Computed values

formula, space group, system, theory, remark, result
YHfCo₄, F4̄3m, "Lu substitutional on Y (Lu_Y), 1 in 4", MS0, -, electronic density of states near the Fermi level (within about 0.4 eV) 0.582 states/eV per atom; degree of spin polarisation around EF 8.25 %; total spin moment per cell 13.55 Bohr magnetons; largest on-site spin moment 1.069 Bohr magnetons
NiPS, P21/c, "(001) surface, 10.9 Å film", r2SCAN meta-GGA, -, surface energy γ 0.4 J/m²
Ir₄Al, I4/m, -, SevenNet-l3i5 (machine-learned potential), -, cell volume per atom 14 Å³ per atom
SrV₂O₆ (strontium metavanadate), C2/m, -, HISS+SOC, -, calculated bandgap energy 4.7 eV
La₃ZrO, Pm3̄m, "neutral O vacancy defect (Vac_O), 40-atom cell, from the pure elements", HSE06 hybrid DFT, doubtful: it includes the strain energy of another functional's geometry, E_form 6.8 eV
In₂GaAlSe₆, C2/c, "(001) facet, 10.5 Å film", DFT (PBEsol), -, surface energy γ 0.3 J/m²
rock-salt chromium nitride, Fm3̄m, "Pd substitutional on Cr (Pd_Cr), 1 in 16", MS1, not the ground state; doubtful, total spin moment per cell 43.84 Bohr magnetons
K₃WO₃F₃, R3, "neutral K vacancy defect (Vac_K) (site 2 of 3), 30-atom cell, from the pure elements", vdW-DF-C09, doubtful: it includes the strain energy of another functional's geometry, E_form 5.6 eV
Ta₅Cu₄Ge₄, P1̄, "Nb substitutional on Ta (Nb_Ta) (11-fold site), 1 in 10", DFT (PBEsol), -, substitution energy E_sub -0.3 eV
Sn3Sb6Te11Se, Cm, -, r2SCAN+rVV10, -, average nearest-neighbor distance around Te (CN = 3) 3.078 angstrom; average nearest-neighbor distance around Se (CN = 3) 2.822 angstrom
LaPdAl₁₁, P1̄, -, HSE06 hybrid DFT, -, electronic density of states near the Fermi level (within about 0.4 eV) 0.365 states/eV per atom
Ga₄NP₃, R3m, "Se substitutional on P (Se_P) (site 2 of 3), 1 in 12", rMS-RPBEl, doubtful: it includes the strain energy of another functional's geometry, substitution energy E_sub 0.1 eV
Co₃PtAl₄, Im3̄m, -, r2SCAN meta-GGA, -, heat of formation -0.7 eV/atom
LaNi₂Ga, -, "(101̄0)-oriented film, about 11 Å thick (on the ordered crystal's own axes)", DFT (PBEsol), -, calculated bandgap energy 0.0 eV
La₃Al₂I₂, P1̄, "Si substitutional on Al (Si_Al) (3-fold site), 1 in 8", r2SCAN meta-GGA, -, electronic density of states near the Fermi level (within about 0.4 eV) 0.601 states/eV per atom
Sr2CN2ClBr, Cm, "S substituting for Cl, 1 in 6", HSE06 hybrid DFT, -, calculated max. energy gap near EF 3.329 eV; calculated electronic gap between occupied and empty levels 1.737 eV; total spin moment per cell 1 Bohr magnetons
scheelite YLF, -, "neutral Li on the Y site (Li_Y), 24-atom cell, from the pure elements", HSE06 hybrid DFT, "doubtful: the cell, or its vacuum, may be too small for this result", E_form 13.8 eV
MnBi₂S₄, I4₁/amd, -, optB88-vdW+U, -, largest on-site spin moment 4.410 Bohr magnetons
AsSe2, C2/m, "sheet, 2 layers", vdW-DF2, -, hole eff. mass (directional harmonic avg.) 0.266 m₀
CoPt₂Ni, R3̄m, "(112̄0) facet, 8.0 Å film", HSE06 hybrid DFT, -, E_vac − EF 4.6 eV
ScNi₂B, P3₂12, "Cu substitutional on Ni (Cu_Ni), 1 in 18", DFT (PBEsol), -, substitution energy E_sub 0.9 eV
MgYPd₄Sn₂, R3̄m, "(101̄0) facet, 6.7 Å film", DFT (PBEsol), -, surface energy γ 1.3 J/m²
TaIr, -, "(101)-oriented film, about 11 Å thick ({210} on the underlying cubic axes)", DFT (PBEsol), -, E_vac − EF 4.9 eV
Ga₃N₂P, Imm2, "(100) facet, 6.8 Å film", PET-OMAD-S (machine-learned potential), -, surface energy γ 1.1 J/m²